First-principles data

Task: estimate the the study of adsorption in HSE06+D4 (starting from r2SCAN's structures) result for the (30-1) ordered CdSiAs0.5P1.5 surface (C2).
Answer: adsorption energy E_ads of CO calculated using HSE06 with the D4 dispersion correction -0.47 eV

Q: What does HSEsol give for Al32Si15CTe16 (P-4)?
A: The total magnetic moment per atom is 0.00 μ_B/atom.

Q: What does DFT-r2SCAN give for Hf5CuPb3 (P6_3/mcm)?
A: The theoretical VBM–CBM gap is 0.00 eV.

Q: What does DFT-HSE06 give for Bi2MnScO6 (C2/c)?
A: The theoretical VBM–CBM gap is 3.38 eV.